Calculated properties

Crystal, Space group, System, Theory, Remark, Defect formation energy [eV]
PdPt7Ge2Si6, #6, "neutral germanium-site vacancy (next to 6 Pt and 2 Si), 32-atom supercell, referenced to the pure elements", HSE, doubtful: it includes the strain energy of another functional's geometry, 0.8
Co2Te2ClBr, Pmm2, "neutral Te vacancy (site 2 of 2), 24-atom cell, from the pure elements", DFT-LDA, doubtful: it includes the strain energy of another functional's geometry, 2.9
In2BaTe4, #125, "neutral tellurium-site vacancy, 28-atom supercell, referenced to the pure elements", DFT-LDA, doubtful: it includes the strain energy of another functional's geometry, 1.9
Sn8GeSi7, P-4, "neutral Sn vacancy (site 1 of 4), 32-atom cell, from the pure elements", PET-OMAD-S (machine-learned potential), -, 3.0
WMo5N3, P3m1, "neutral Mo-on-W antisite, 36-atom cell, from the pure elements", r²SCAN, -, -0.3
Ca8BiSb5, I-4, "neutral Bi-on-Ca antisite (site 2 of 2), 28-atom cell, from the pure elements", PET-MAD-S 1.6 (machine-learned potential), -, 2.0
Al2Mo5Ti, #115, "neutral antisite titanium on the aluminum sublattice, 32-atom supercell, referenced to the pure elements", r²SCAN, -, 0.8
RuY3Ba, #194, "neutral yttrium-site vacancy, 30-atom supercell, referenced to the pure elements", r²SCAN, -, 2.3
Ga6Y, #125, "neutral antisite yttrium on the gallium sublattice (5-fold site), 28-atom host supercell, Ga-rich regime", r²SCAN+rVV10+SOC, doubtful, 3.7
AlGa3P2Sb2, #156, "neutral antimony-site vacancy (next to 3 Al and 1 Ga), 32-atom supercell, referenced to the pure elements", HSE, doubtful: it includes the strain energy of another functional's geometry, 3.0
CaSb2S4, #1, "neutral sulfur-site vacancy (site 5 of 8), 28-atom supercell, referenced to the pure elements", PET-MAD-S 1.6 (machine-learned potential), doubtful, 1.4
V3CoNi2Si3, P3m1, "neutral Si-on-Ni antisite (next to 1 Si and 7 V), 36-atom cell, from the pure elements", DFT-LDA, doubtful: it includes the strain energy of another functional's geometry, -1.3
Rh3NbTi2, #123, "neutral rhodium-site vacancy (14-fold site), 24-atom supercell, referenced to the pure elements", rMS-RPBEl, doubtful: it includes the strain energy of another functional's geometry, 2.3
Zr3Hf5N2, #15, "neutral hafnium-site vacancy (12-fold site), 40-atom supercell, referenced to the pure elements", mBEEF, doubtful: it includes the strain energy of another functional's geometry, 2.5
Ti4BN2, #63, "neutral titanium-site vacancy (next to 3 N), 42-atom supercell, referenced to the pure elements", GGA-PBEsol, -, 4.3
CaYPt4Sn2, P-6m2, "neutral Pt vacancy (next to 1 Ca, 4 Pt, 3 Sn and 3 Y), 32-atom cell, from the pure elements", GGA-PBEsol, -, 1.5
Ga2NP, #8, "neutral lithium interstitial, 24-atom supercell, referenced to the pure elements", r²SCAN, -, 0.5
Ti2ZrScP2, #107, "neutral phosphorus-site vacancy (next to 4 Sc, 4 Ti and 1 Zr), 30-atom supercell, referenced to the pure elements", GGA-PBEsol, -, 4.9
Hf2Zr2Al3, Cmmm, "neutral C interstitial, 28-atom cell, from the pure elements", optB86b-vdW, doubtful: it includes the strain energy of another functional's geometry, 1.1
Na2Li2IrO4, C2/m, "neutral O vacancy (3-fold site), 27-atom cell, from the pure elements", HSE, doubtful: it includes the strain energy of another functional's geometry, 3.1
Ga3Pd4Ca2Sb, #115, "neutral calcium-site vacancy, 30-atom supercell, referenced to the pure elements", r²SCAN+SOC, doubtful: it includes the strain energy of another functional's geometry, 3.3
Zn7S6Se, R3m, "neutral Zn vacancy (site 2 of 7), 42-atom cell, from the pure elements", HSE, doubtful: it includes the strain energy of another functional's geometry, 5.1
GaIn5As3Sb3, #8, "neutral gallium interstitial, 36-atom supercell, referenced to the pure elements", SCAN, doubtful: it includes the strain energy of another functional's geometry, 1.3
SnGe6Si, #146, "neutral tin-site vacancy, 32-atom supercell, referenced to the pure elements", vdW-DF-cx, doubtful: it includes the strain energy of another functional's geometry, 1.3
HgP2, #164, "neutral mercury-site vacancy, 27-atom host supercell, P-rich regime", r²SCAN+D3(BJ), -, 0.5
TiHf3O8, #215, "neutral hafnium interstitial, 24-atom supercell, referenced to the pure elements", r²SCAN, doubtful: two programs disagree under PBEsol, 3.8
Al2TaC2, #194, "neutral antisite aluminum on the tantalum sublattice, 40-atom supercell, referenced to the pure elements", r²SCAN, doubtful: it includes the strain energy of another functional's geometry, 1.1
Al2In5As7, #1, "neutral aluminum-site vacancy (site 2 of 2), 28-atom supercell, referenced to the pure elements", BLYP, doubtful: it includes the strain energy of another functional's geometry, 3.3
CaMn6As4, P-6m2, "neutral Ca-on-As antisite (9-fold site), 33-atom cell, from the pure elements", GGA-PBEsol, not the ground state, 6.0
Cu2MoTi5, #139, "neutral titanium-site vacancy (next to 4 Cu, 2 Mo and 8 Ti), 32-atom supercell, referenced to the pure elements", r²SCAN, -, 1.9
MoMnNi14, P4/mmm, "neutral Mn-on-Ni antisite (site 2 of 5), 32-atom cell, from the pure elements", GGA-PBEsol, -, -0.2
Ni2Si3, #194, "neutral nickel-site vacancy, 40-atom host supercell, Si-rich regime", GGA-PBEsol, -, 1.0